Simulation summary

compound, symmetry, case, functional, remark, result
V_O+H complex in a-InZnO with In:Zn = 1:1, -, "charge 0, H coordinated by 2 Zn (1.61 Å, 1.66 Å), nearest-neighbour O of H at 2.77 Å", r²SCAN, a learned potential made the glass, Bader charge of H -0.37 e
an O vacancy holding one H in amorphous InGaZnO4, -, "charge 0, with H bonded to In at 1.87 Å, In at 2.09 Å, and 2.65 Å from the nearest O", r²SCAN, a learned potential made the glass, Bader charge of H -0.44 e
V_O+H complex in a-InSiO with In:Si = 5:1, -, "charge: 0, H–In bond: 1.75 Å, nearest O to H: 2.53 Å", r²SCAN, a learned potential made the glass, Bader charge of H -0.40 e
AlIr, Pm-3m, "diffusion of interstitial H, at the top of the highest barrier on the 3D diffusion pathway, 1 Ir and 2 Al neighboring H", r²SCAN, "the real crystal is probably full of vacancies, unlike this ideal one", Bader charge of H -0.44 e; Bader volume of H 3.5 Å³
OsAl, Pm-3m, "H trapped at a vacancy of Al, H next to 1 Os and 3 Al, one Os atom moved from its own site to a site of Al", r²SCAN, -, Bader charge of H -0.42 e; Bader volume of H 5.4 Å³
AlN, P63mc, "cleavage through a sheet of interstitial H in the (10-10) plane, wurtzite structure, 1.62 H per nm² or 1 per 4 primitive cells of the plane, neutral cell, cut between atomic planes 1.79 Å apart, with Al and N outermost on both sides, with H on the relaxed surface after cleaving", r²SCAN, -, Bader charge of H 0.38 e; shortest H-N distance 1.021 Å; height of H above the outermost host atom 0.84 Å; magnetic moment of H 0.00 μB
Ag, Fm-3m, "diffusion of interstitial H, at the highest-energy saddle point for 3D diffusion, H coordinated by 3 Ag", r²SCAN, -, Bader charge of H -0.15 e; Bader volume of H 3.6 Å³
Hf, P6_3/mmc, "diffusion of interstitial H, at the highest-energy saddle point for 3D diffusion, H coordinated by 3 Hf", r²SCAN, -, Bader charge of H -0.82 e; Bader volume of H 6.1 Å³
O vacancy occupied by a single H atom in amorphous In-Ga-Zn-O (In:Ga:Zn = 10:1:1), -, "charge: 0, H–Ga bond: 1.61 Å, nearest O to H: 2.68 Å", r²SCAN, a learned potential made the glass, Bader charge of H -0.45 e
Co, P63/mmc, "cleavage through a sheet of interstitial H in the (0001) plane, 6.37 H per nm² or 1 per 3 primitive cells of the plane, neutral cell, cut between atomic planes 1.98 Å apart, with H on the relaxed surface after cleaving", GGA-PBEsol, -, Bader charge of H -0.26 e; shortest H-Co distance 1.723 Å; height of H above the outermost host atom 0.97 Å; magnetic moment of H 0.02 μB
Ge, Fd-3m, "cleavage through a sheet of interstitial H in the (111) plane, 14.31 H per nm² or 2 per primitive cell of the plane, neutral cell, cut between atomic planes 2.46 Å apart, with H in the crystal before cleaving", r²SCAN, the guests by themselves already part the crystal, Bader charge of H -0.30 e; shortest H-Ge distance 1.547 Å; expansion normal to the sheet 2.68 Å
Pt, Fm-3m, "diffusion of interstitial H, at the highest-energy saddle point for 3D diffusion, H coordinated by 6 Pt", r²SCAN, "run without spin, though r2SCAN would give the crystal moments", Bader charge of H 0.06 e; Bader volume of H 2.1 Å³
Ta2N, P-31m, "interstitial H, most stable site, H next to 6 Ta and 2 N", r²SCAN, -, Bader charge of H -0.66 e; Bader volume of H 4.6 Å³
Ru, P63/mmc, interstitial H at the I2 stacking fault on (0001), r²SCAN, -, Bader charge of H (on the lowest site in the fault) -0.21 e; distance from H to its nearest atom (on the lowest site in the fault) 1.957 Å; Bader charge of H (far from the fault) -0.23 e; distance from H to its nearest atom (far from the fault) 1.931 Å; relaxation volume (far from the fault) 2.2 Å³
Fe, Im-3m, "vacancy-trapped hydrogen, ferromagnetic state, H–Fe coordination number 5", RPBE, -, Bader charge of H -0.32 e; Bader volume of H 4.4 Å³; magnetic moment of H 0.03 μB; change in total magnetic moment from the perfect crystal -0.2 μB
one hydrogen atom introduced into the amorphous Ti37Al27C36 structure, -, "single cell, lowest-energy site, Ti neighbors at 1.83, 1.94 and 1.99 Å", r²SCAN, a learned potential made the glass, Bader charge of H -0.69 e; rough partial volume of H 1.7 Å³; largest displacement of a host atom (one of Al) 0.09 Å